Computed values

Task: estimate the DFT (PBEsol) result for trigonal ordered In₀.₇₅Ga₀.₁₂₅Al₀.₁₂₅N [P3m1] (+2.4% biaxial strain parallel to (0001), zero out-of-plane strain) (remark: doubtful: the gap is so narrow that the bands may be inverted).
Answer: mean electron effective mass 0.03 m_e